DFT results

Ge8S3Se4Te [No. 6] by DFT-LDA -> effective mass of electrons 0.23 m₀
InGa3Se2S2 [No. 156] by DFT-LDA -> effective mass of electrons 0.12 m₀
α-AlPO4, [0001]–[11-20] shear strain: +6.75% by GGA-PBE -> effective mass of electrons 0.52 m₀
LiTaN2 [No. 166] by LDA+U -> effective mass of electrons 0.66 m₀
Sc7InN8 [C2/m], +2.25% uniaxial strain along [010] by DFT-LDA -> effective mass of electrons 0.28 m₀
In2GaAlO6 [P-6m2] by PBE+D4 -> effective mass of electrons 0.23 m₀
SiGe5N8 [No. 6] by DFT-LDA -> effective mass of electrons 0.32 m₀
Pb2HfSnO6 [No. 25] by vdW-DF-cx -> effective mass of electrons 0.42 m₀
Mg3Zn5O8 [No. 156], under uniaxial strain of +3% in the [1-100] direction, other dimensions fixed by GGA-PBEsol -> effective mass of electrons 0.23 m₀
HgZnS2 [Cm], -1.5% uniaxial strain along [010] by DFT-LDA -> effective mass of electrons 0.08 m₀
ScTaO4 [Cmmm] by GGA-PBEsol (remark: doubtful) -> effective mass of electrons 0.82 m₀
K2ZnSiSe4 [I-4] by GGA-PBE -> effective mass of electrons 0.29 m₀